First-principles data

[DFT-r2SCAN] Cr2Ge2STe3 (R3m): density of states N(E) averaged over approximately EF ± 0.2 eV = 0.279 states/eV per atom, spin polarization ratio near the Fermi energy = 98.49 %, largest atomic spin magnetic moment = 3.955 μ_B
[TM] WTiSSe3 (P3m1): density of states N(E) averaged over approximately EF ± 0.2 eV = 0.301 states/eV per atom
[LDA (VWN)] La3CAs (Pm-3m), on the lattice of La3CSb: density of states N(E) averaged over approximately EF ± 0.2 eV = 0.788 states/eV per atom
[DFT (LDA)] PdCoSi (F-43m), on the lattice of IrPdSi: density of states N(E) averaged over approximately EF ± 0.2 eV = 0.751 states/eV per atom, average electron speed at the Fermi level = 3.706 10⁵ m/s, largest atomic spin magnetic moment = 0.000 μ_B
[PBEsol+SOC] Zn2MnBa2As2O2 (I4/mmm): density of states N(E) averaged over approximately EF ± 0.2 eV = 0.266 states/eV per atom, largest atomic spin magnetic moment = 4.200 μ_B, maximum absolute local orbital moment = 0.003 μ_B
[DFT-PBEsol] Mn3Ti2Y (P4/mmm): density of states N(E) averaged over approximately EF ± 0.2 eV = 0.945 states/eV per atom, spin polarization ratio near the Fermi energy = -59.10 %, largest atomic spin magnetic moment = 1.570 μ_B
[WC] VCr3B2 (Fmm2), +0.8% uniaxial strain along [001]: density of states N(E) averaged over approximately EF ± 0.2 eV = 0.836 states/eV per atom
[rVV10] VSTe (P3m1): density of states N(E) averaged over approximately EF ± 0.2 eV = 0.827 states/eV per atom, spin polarization ratio near the Fermi energy = 79.62 %, G_Hill = 12.26 GPa, Young's modulus E in the Hill approximation = 32.67 GPa, C11 = 70.31 GPa, C12 = 35.89 GPa
[DFT-PBEsol] Cd2Co2Ge (P-3m1): density of states N(E) averaged over approximately EF ± 0.2 eV = 0.740 states/eV per atom, G_Hill = 48.90 GPa, Young's modulus E in the Hill approximation = 129.6 GPa, C11 = 205.4 GPa, C12 = 122.5 GPa, C13 = 84.48 GPa
[DFT-r2SCAN] YSrSi (I4/mmm): density of states N(E) averaged over approximately EF ± 0.2 eV = 0.288 states/eV per atom
[DFT (LDA)] Cu2Ru2YC (P4/mmm): density of states N(E) averaged over approximately EF ± 0.2 eV = 0.700 states/eV per atom
[r2SCAN+rVV10] MnGaGe (P4/nmm), -2.4% uniaxial strain along [100]: density of states N(E) averaged over approximately EF ± 0.2 eV = 0.503 states/eV per atom, spin polarization ratio near the Fermi energy = 2.95 %, largest atomic spin magnetic moment = 3.040 μ_B, σ (uniaxial, tension positive) = -1.981 GPa [measured: unstrained MnGaGe (Cu2Sb type, P4/nmm): ordered moment 1.66 μB (for Mn, M(I) site)]